CH3CH2CH3 adsorbed on Al-terminated θ-CuAl2(001) by rev-vdW-DF2 (remark: this method missed its lab check on binding energies) → ΔG_ads (harmonic approximation, 200 °C, 10 Pa) 0.78 eV, ΔG_ads (harmonic approximation, 300 °C, 10 Pa) 0.99 eV, ΔG_ads (harmonic approximation, 400 °C, 10 Pa) 1.20 eV
MoOI2 adsorbed on Mo(321) by RPBE//rev-vdW-DF2 (remark: the same calculation in rev-vdW-DF2 missed its lab check on binding energies; a bond is so stretched that an adsorbate may be little more than its pieces; some starts fell apart, so it may be short-lived) → ΔG_ads (harmonic approximation, 200 °C, 10 Pa) -3.98 eV, ΔG_ads (harmonic approximation, 300 °C, 10 Pa) -3.67 eV, ΔG_ads (harmonic approximation, 400 °C, 10 Pa) -3.38 eV
TaBr5 adsorbed on Si-terminated TaSi2(10-12) by optB88-vdW//rev-vdW-DF2 (remark: the same calculation in rev-vdW-DF2 missed its lab check on binding energies; some starts fell apart, so it may be short-lived) → ΔG_ads (harmonic approximation, 200 °C, 10 Pa) -0.54 eV, ΔG_ads (harmonic approximation, 300 °C, 10 Pa) -0.25 eV, ΔG_ads (harmonic approximation, 400 °C, 10 Pa) 0.03 eV
CH3CCH/CoSi2(110) with mixed Co/Si termination by optB88-vdW//rev-vdW-DF2 (remark: the same calculation in rev-vdW-DF2 missed its lab check on binding energies) → ΔG_ads (harmonic approximation, 200 °C, 10 Pa) -1.07 eV, ΔG_ads (harmonic approximation, 300 °C, 10 Pa) -0.80 eV, ΔG_ads (harmonic approximation, 400 °C, 10 Pa) -0.52 eV
CH3C(CH2)CH3 adsorbed on Ir(111) by r²SCAN+rVV10//rev-vdW-DF2 (remark: the same calculation in rev-vdW-DF2 missed its lab check on binding energies) → ΔG_ads (harmonic approximation, 200 °C, 10 Pa) -0.22 eV, ΔG_ads (harmonic approximation, 300 °C, 10 Pa) 0.05 eV, ΔG_ads (harmonic approximation, 400 °C, 10 Pa) 0.32 eV
SiH2Cl2 adsorbate on Mo3Si(110), Si-terminated by r²SCAN+rVV10//rev-vdW-DF2 (remark: the same calculation in rev-vdW-DF2 missed its lab check on binding energies; some starts fell apart, so it may be short-lived) → ΔG_ads (harmonic approximation, 200 °C, 10 Pa) -0.40 eV, ΔG_ads (harmonic approximation, 300 °C, 10 Pa) -0.13 eV, ΔG_ads (harmonic approximation, 400 °C, 10 Pa) 0.12 eV
AlF/CoAl(110) with mixed Al/Co termination by r²SCAN+rVV10//rev-vdW-DF2 (remark: the same calculation in rev-vdW-DF2 missed its lab check on binding energies; the slab's lower magnetic state isn't used) → ΔG_ads (harmonic approximation, 200 °C, 10 Pa) -2.21 eV, ΔG_ads (harmonic approximation, 300 °C, 10 Pa) -1.98 eV, ΔG_ads (harmonic approximation, 400 °C, 10 Pa) -1.75 eV
RuI3/RuSi(110) (CsCl-type, Ru/Si-terminated) by rev-vdW-DF2 (remark: this method missed its lab check on binding energies) → ΔG_ads (harmonic approximation, 200 °C, 10 Pa) -3.92 eV, ΔG_ads (harmonic approximation, 300 °C, 10 Pa) -3.60 eV, ΔG_ads (harmonic approximation, 400 °C, 10 Pa) -3.29 eV
CO* on Rh(211) by optB88-vdW//rev-vdW-DF2 (remark: the same calculation in rev-vdW-DF2 missed its lab check on binding energies) → ΔG_ads (harmonic approximation, 200 °C, 10 Pa) -0.96 eV, ΔG_ads (harmonic approximation, 300 °C, 10 Pa) -0.73 eV, ΔG_ads (harmonic approximation, 400 °C, 10 Pa) -0.50 eV
HF on the Si-terminated C49-TiSi2(021) surface (a < c < b) by rev-vdW-DF2 (remark: this method missed its lab check on binding energies) → ΔG_ads (harmonic approximation, 200 °C, 10 Pa) 0.70 eV, ΔG_ads (harmonic approximation, 300 °C, 10 Pa) 0.89 eV, ΔG_ads (harmonic approximation, 400 °C, 10 Pa) 1.08 eV
SiHI3 on Si-terminated tetragonal WSi2(112) by optB88-vdW//rev-vdW-DF2 (remark: the same calculation in rev-vdW-DF2 missed its lab check on binding energies; a pose with a barely broken bond is lower; some starts fell apart, so it may be short-lived) → ΔG_ads (harmonic approximation, 200 °C, 10 Pa) 0.51 eV, ΔG_ads (harmonic approximation, 300 °C, 10 Pa) 0.77 eV, ΔG_ads (harmonic approximation, 400 °C, 10 Pa) 1.04 eV
Al(CH3)Br2 on Al-terminated γ-TiAl(110) by RPBE//rev-vdW-DF2 (remark: the same calculation in rev-vdW-DF2 missed its lab check on binding energies; some starts fell apart, so it may be short-lived) → ΔG_ads (harmonic approximation, 200 °C, 10 Pa) 0.35 eV, ΔG_ads (harmonic approximation, 300 °C, 10 Pa) 0.62 eV, ΔG_ads (harmonic approximation, 400 °C, 10 Pa) 0.89 eV
AlBr2Cl adsorbate on Al3Ti(110), Al-terminated by r²SCAN+rVV10//rev-vdW-DF2 (remark: the same calculation in rev-vdW-DF2 missed its lab check on binding energies) → ΔG_ads (harmonic approximation, 200 °C, 10 Pa) -0.90 eV, ΔG_ads (harmonic approximation, 300 °C, 10 Pa) -0.64 eV, ΔG_ads (harmonic approximation, 400 °C, 10 Pa) -0.38 eV
dmbd adsorbed on Ru(10-15), dmbd: 2,3-dimethylbutadiene by RPBE//rev-vdW-DF2 (remark: the same calculation in rev-vdW-DF2 missed its lab check on binding energies) → ΔG_ads (harmonic approximation, 200 °C, 10 Pa) -0.32 eV, ΔG_ads (harmonic approximation, 300 °C, 10 Pa) -0.04 eV, ΔG_ads (harmonic approximation, 400 °C, 10 Pa) 0.23 eV
SiCl3OCH(CH2N(CH3)2)(CH3) adsorbed on Ni/Si-terminated NiSi(111) by optB88-vdW//rev-vdW-DF2 (remark: the same calculation in rev-vdW-DF2 missed its lab check on binding energies) → ΔG_ads (harmonic approximation, 200 °C, 10 Pa) -0.07 eV, ΔG_ads (harmonic approximation, 300 °C, 10 Pa) 0.23 eV, ΔG_ads (harmonic approximation, 400 °C, 10 Pa) 0.53 eV
CpH adsorbed on Al-terminated RuAl(100) by rev-vdW-DF2 (remark: this method missed its lab check on binding energies) → ΔG_ads (harmonic approximation, 200 °C, 10 Pa) -0.16 eV, ΔG_ads (harmonic approximation, 300 °C, 10 Pa) 0.12 eV, ΔG_ads (harmonic approximation, 400 °C, 10 Pa) 0.40 eV
CpH adsorbed on Si-terminated PtSi(011) (axes b < a < c) by RPBE//rev-vdW-DF2 (remark: the same calculation in rev-vdW-DF2 missed its lab check on binding energies) → ΔG_ads (harmonic approximation, 200 °C, 10 Pa) 0.25 eV, ΔG_ads (harmonic approximation, 300 °C, 10 Pa) 0.53 eV, ΔG_ads (harmonic approximation, 400 °C, 10 Pa) 0.81 eV
AlH2Cl/NiAl(110) with mixed Al/Ni termination by rev-vdW-DF2 (remark: this method missed its lab check on binding energies) → ΔG_ads (harmonic approximation, 200 °C, 10 Pa) -0.69 eV, ΔG_ads (harmonic approximation, 300 °C, 10 Pa) -0.44 eV, ΔG_ads (harmonic approximation, 400 °C, 10 Pa) -0.19 eV
HCl on Si-terminated tetragonal MoSi2(112) by r²SCAN+rVV10//rev-vdW-DF2 (remark: the same calculation in rev-vdW-DF2 missed its lab check on binding energies) → ΔG_ads (harmonic approximation, 200 °C, 10 Pa) 0.67 eV, ΔG_ads (harmonic approximation, 300 °C, 10 Pa) 0.87 eV, ΔG_ads (harmonic approximation, 400 °C, 10 Pa) 1.06 eV
H2O adsorbate on NbSi2(10-12), Si-terminated by r²SCAN+rVV10//rev-vdW-DF2 (remark: the same calculation in rev-vdW-DF2 missed its lab check on binding energies) → ΔG_ads (harmonic approximation, 200 °C, 10 Pa) 0.51 eV, ΔG_ads (harmonic approximation, 300 °C, 10 Pa) 0.71 eV, ΔG_ads (harmonic approximation, 400 °C, 10 Pa) 0.92 eV
Si2H6/TiSi(210) adsorption system (Si-terminated surface, crystal axes chosen so that b < c < a) by optB88-vdW//rev-vdW-DF2 (remark: the same calculation in rev-vdW-DF2 missed its lab check on binding energies; an adsorbate has partly split) → ΔG_ads (harmonic approximation, 200 °C, 10 Pa) -0.41 eV, ΔG_ads (harmonic approximation, 300 °C, 10 Pa) -0.13 eV, ΔG_ads (harmonic approximation, 400 °C, 10 Pa) 0.15 eV
Ni(CH2CHCH2)Cp adsorbed on Ni(111) by optB88-vdW//rev-vdW-DF2 (remark: the same calculation in rev-vdW-DF2 missed its lab check on binding energies) → ΔG_ads (harmonic approximation, 200 °C, 10 Pa) 0.21 eV, ΔG_ads (harmonic approximation, 300 °C, 10 Pa) 0.47 eV, ΔG_ads (harmonic approximation, 400 °C, 10 Pa) 0.73 eV
CH4 adsorbate on NiSi2(111), Si-terminated by optB88-vdW//rev-vdW-DF2 (remark: the same calculation in rev-vdW-DF2 missed its lab check on binding energies) → ΔG_ads (harmonic approximation, 200 °C, 10 Pa) 0.62 eV, ΔG_ads (harmonic approximation, 300 °C, 10 Pa) 0.77 eV, ΔG_ads (harmonic approximation, 400 °C, 10 Pa) 0.91 eV
SiBr3N(CH3)2 adsorbate on Mo5Si3(110), Si-terminated by r²SCAN+rVV10//rev-vdW-DF2 (remark: the same calculation in rev-vdW-DF2 missed its lab check on binding energies) → ΔG_ads (harmonic approximation, 200 °C, 10 Pa) 0.72 eV, ΔG_ads (harmonic approximation, 300 °C, 10 Pa) 1.00 eV, ΔG_ads (harmonic approximation, 400 °C, 10 Pa) 1.28 eV
Ta(N(CH3)2)5 adsorbed on N-terminated ε-TaN(10-11) by rev-vdW-DF2 (remark: this method missed its lab check on binding energies; some starts fell apart, so it may be short-lived) → ΔG_ads (harmonic approximation, 200 °C, 10 Pa) -0.75 eV, ΔG_ads (harmonic approximation, 300 °C, 10 Pa) -0.36 eV, ΔG_ads (harmonic approximation, 400 °C, 10 Pa) 0.03 eV
atomic iodine adsorbed on RhAl(110) exposing both Al and Rh atoms by r²SCAN+rVV10//rev-vdW-DF2 (remark: the same calculation in rev-vdW-DF2 missed its lab check on binding energies) → ΔG_ads (harmonic approximation, 200 °C, 10 Pa) -2.29 eV, ΔG_ads (harmonic approximation, 300 °C, 10 Pa) -2.08 eV, ΔG_ads (harmonic approximation, 400 °C, 10 Pa) -1.88 eV
Al(CH3)2F adsorbed on Al-terminated Al3Ta(110) by r²SCAN+rVV10//rev-vdW-DF2 (remark: the same calculation in rev-vdW-DF2 missed its lab check on binding energies) → ΔG_ads (harmonic approximation, 200 °C, 10 Pa) -0.41 eV, ΔG_ads (harmonic approximation, 300 °C, 10 Pa) -0.13 eV, ΔG_ads (harmonic approximation, 400 °C, 10 Pa) 0.16 eV
CH3NCO* on Cu(111) by r²SCAN+rVV10//rev-vdW-DF2 (remark: the same calculation in rev-vdW-DF2 missed its lab check on binding energies) → ΔG_ads (harmonic approximation, 200 °C, 10 Pa) 0.62 eV, ΔG_ads (harmonic approximation, 300 °C, 10 Pa) 0.89 eV, ΔG_ads (harmonic approximation, 400 °C, 10 Pa) 1.16 eV
CH3 adsorbate on IrSi(011) with Si termination, indexed with axes b < a < c by rev-vdW-DF2 (remark: this method missed its lab check on binding energies) → ΔG_ads (harmonic approximation, 200 °C, 10 Pa) -1.47 eV, ΔG_ads (harmonic approximation, 300 °C, 10 Pa) -1.24 eV, ΔG_ads (harmonic approximation, 400 °C, 10 Pa) -1.01 eV